r²SCAN predicts that TmAcNpO6 (P-31c, trigonal) has a volume of 16.4 Å³/atom.